DFT results

hydroxylated monoclinic (-111) HfO₂ with surface densities of 2.3 × 10¹⁴ cm⁻² terminal OH, 2.3 × 10¹⁴ cm⁻² bridging OH and 2.3 × 10¹⁴ cm⁻² H₂O, surface Hf atom (bonded to 6 O, and to N of the adsorbate; 1.9 Å below the adsorbate-free surface's top heavy atom) beside the adsorbed product of the step O-H* + Zr(NMe2)4 → O-Zr(NMe2)3* + HNMe2, coverage 0.76 per nm²
functional: r2SCAN+rVV10
remark: the product may have lower forms
length of the shortest hafnium–oxygen bond: 2.03 angstrom
longest Hf–O bond length: 2.31 angstrom
Hf–N(ads) bond length: 2.44 angstrom